Calculated properties

crystal	symmetry	case	method	remark	surface energy γ [J/m2]
tetragonal VRuCoGa (110)	P4mm	film 6.3 angstroms in thickness	DFT (r2SCAN)	doubtful: it includes the strain energy of another functional's geometry	2.05
tetragonal In₂AlN₃ (100)	I4̄m2	film 8.4 angstroms in thickness	DFT (r2SCAN)	-	1.75
tetragonal TiTaNb₂N₄ (110)	P4mm	film 8.6 angstroms in thickness	hybrid DFT (HSE06)	doubtful: it includes the strain energy of another functional's geometry	1.30
rhombohedral Ga₃Al₂N₃P₂ (112̄0)	R3m	film 6.8 angstroms in thickness	DFT (PBEsol)	-	0.70
monoclinic Sc₈FeCu₂ (110)	C2/m	film 13.4 angstroms in thickness	MACE-MPA-0 (machine-learned potential)	-	1.28
trigonal Pd₂TeSe₆ (112̄0)	P3̄1m	film 13.4 angstroms in thickness	hybrid DFT (HSE06)	doubtful: it includes the strain energy of another functional's geometry	-0.12
layered perovskite K₂ZnF₄ (001)	-	film 13.0 angstroms in thickness	hybrid DFT (HSE06)	-	0.20
tetragonal Ru₂RhNi₂Al₅ (110)	P4mm	film 8.4 angstroms in thickness	TM	doubtful: it includes the strain energy of another functional's geometry	2.41
rhombohedral VCo₂Ni (0001)	R3̄m	film 6.0 angstroms in thickness	DFT (r2SCAN)	doubtful	2.65
tetragonal CoGa₃ (100)	P4₂/mnm	film 15.5 angstroms in thickness	MS2	doubtful: it includes the strain energy of another functional's geometry	1.86
trigonal ordered Ga₀.₂₅Al₀.₇₅As₀.₇₅Sb₀.₂₅ (112̄0)	P3m1	film 8.2 angstroms in thickness	DFT (r2SCAN)	-	0.61
Zr2Ta2Rh	I4/mmm	(101) surface, 13.0 Å film	DFT (r2SCAN)	-	2.32